With PBEsol on HSE06 geometries, we obtain for interstitial H (charge +1; at the interface at the C face (000-1) of 4H-SiC; nearest its centre are H at 0.0 Å, N at 1.0 Å and O at 2.0 Å) in a stack of nitrided SiO2 film on the polar 4H-SiC surfaces (remark: atoms' shifts narrowly missed their lab check; one small model of the interface) an initial-state shift in the 1s binding energy of one carbon atom caused by the defect centered 3.2 Å away of 0.57 eV and a change in N 1s binding energy on introducing the defect (initial-state model, 2-atom average at 3.2 Å from the defect centre) of 0.55 eV.